formula	space group	system	functional	remark	result
Ni7Zn	Fm-3m	neutral O interstitial, 32-atom cell	vdW-DF2	doubtful	net magnetic moment of the simulation cell (spin only) 10.51 μ_B
Cr3N	P312	neutral helium interstitial defect (He_i), 24-atom cell	DFT (PBEsol)	-	average DOS within approximately ±0.4 eV of the Fermi level 0.855 states/eV per atom
Fe5Ni4	I4/mmm	Ru substituting for Fe (next to 4 Fe and 8 Ni), 1 in 15	r2SCAN meta-GGA	-	substitutional energy 0.32 eV
ZrLu2O5	-	(001)-cut slab, about 11 Å thick (on the ordered crystal's own axes), with Y for the outermost Lu	r2SCAN meta-GGA	-	conduction band minimum below the vacuum level 0.88 eV
Ru4Co2Ge2Si	Amm2	-	r2SCAN+rVV10	-	average DOS within approximately ±0.4 eV of the Fermi level 0.742 states/eV per atom; spin polarization P close to the Fermi level -30.80 %; maximum local spin moment 1.975 μ_B
ordered Sc4Al0.5In0.5BiN2	Imm2	-	r2SCAN meta-GGA	-	theoretical band gap 0.00 eV
ordered La2Rh2In0.5Ga0.5	C2/m	-	DFT (PBEsol)	-	average DOS within approximately ±0.4 eV of the Fermi level 0.746 states/eV per atom
Ga6PAs4Sb	Pmm2	Si substituting for As (site 3 of 4), 1 in 8	DFT-LDA	doubtful: it includes the strain energy of another functional's geometry	substitutional energy 1.27 eV